Computed values

r²SCAN+U gives CoFe3Cr2(PO4)6 (R3) a computed least direct gap slope with log volume of -3.88 eV, a log moment slope with log volume of 0.13 and a hydrostatic bulk modulus of 156 GPa.
r²SCAN+rVV10 gives FrLi2I3 (P-4m2) a mean Bader basin volume (Fr) of 43.3 Å³, a mean Bader basin volume (Li) of 4.2 Å³ and a mean Bader basin volume (I) of 57.9 Å³.
r²SCAN+U gives CrTaMoO6 (C2/c) a bulk modulus of 228 GPa.
DFT-r2SCAN predicts that SrPtZn2 (Cmcm) has an absorption of a small sphere in water (400 to 700 nm) of 25 μm²/μm³ and an absorption of a small sphere in water (700 to 1350 nm) of 5.6 μm²/μm³.